Crystal  Space group  System  Theory  Remark  ΔE_C (RPBE) [eV]
Co3Ni5  P2/m  (012) surface  RPBE  -  2.26
Sn2 Ta1(011) surface  #70  -  RPBE  -  2.85
chalcopyrite zinc tin arsenide(110) surface  -  -  RPBE  relaxed again to a volume 9% larger than its try's  4.05
pyrite-type osmium diselenide(100) surface  -  -  RPBE  -  3.20